acetone adsorbed on amorphous SiO2 with 4.1 F per nm², coverage 0.69 per nm², reacted: its O on 1 Si, 1 of its C on 1 O, inserted into a surface bond, and in the surface 1 Si-O bond opened | HSE06-D3//r2SCAN+rVV10 (remark: not checked against measurements; one small patch, and a learned potential made the glass; the surface is metastable, as it has a lower form; other products may be lower) | energy of reactive adsorption from the gas phase, negative for exothermic adsorption -1.06 eV